Within OFR2, S substituting for N (site 1 of 3) in ZrNb2N3 (space group P-6m2) (1 in 24) is found to have an electronic density of states near the Fermi level (within about 0.4 eV) of 0.314 states/eV per atom.

Within MN15-L, zirconium gallium carbide (Zr$_2$GaC) (space group R-3m) is found to have an electronic density of states near the Fermi level (within about 0.4 eV) of 0.363 states/eV per atom.